{"compound": "LiF3", "space_group": "R-3m", "method": "HSE06 hybrid DFT", "calculated band gap E_g [eV]": 4.03}
{"compound": "triclinic Cl₆HRbRu", "space_group": "P-1, #2", "method": "r2SCAN+rVV10", "calculated band gap E_g [eV]": 0.45}
{"compound": "tetragonal Cu₃Ge₄RhSr₂", "space_group": "P-4m2, #115", "method": "r2SCAN meta-GGA", "calculated band gap E_g [eV]": 0.00}
{"compound": "C12H11CuIN3S2", "space_group": "P-1", "method": "HSE06 hybrid DFT", "calculated band gap E_g [eV]": 2.77}
{"compound": "SrGaF6", "space_group": "R-3m", "method": "HSE06 hybrid DFT", "calculated band gap E_g [eV]": 0.00}
{"compound": "orthorhombic B₄La₃", "space_group": "Immm, #71", "method": "r2SCAN meta-GGA", "calculated band gap E_g [eV]": 0.00}
{"compound": "monoclinic FO₄RuSr", "space_group": "C2/m, #12", "method": "HSE06 hybrid DFT", "calculated band gap E_g [eV]": 1.69}
{"compound": "monoclinic Br₆HgIn₅", "space_group": "C2/m, #12", "method": "r2SCAN+rVV10", "calculated band gap E_g [eV]": 0.23}
{"compound": "KBrF2", "space_group": "R-3m", "method": "HSE06 hybrid DFT", "calculated band gap E_g [eV]": 4.31}
{"compound": "monoclinic F₁₂K₂MgPd₃", "space_group": "C2/m, #12", "method": "r2SCAN meta-GGA", "calculated band gap E_g [eV]": 0.00}
{"compound": "tetragonal Bi₂Cl₇Se₂", "space_group": "P4/n, #85", "method": "HSE06 hybrid DFT", "calculated band gap E_g [eV]": 2.19}
{"compound": "LiVOF4", "space_group": "P21/c", "method": "HSE06 hybrid DFT", "calculated band gap E_g [eV]": 5.31}